Na6MgSeS3 (P63mc) (species: Na) was studied in DFT (r2SCAN), where its energy to give off solid Na equals 1.8 eV per Na atom and its mass of sodium liberated in step 1 relative to initial sample mass equals 6.8 %.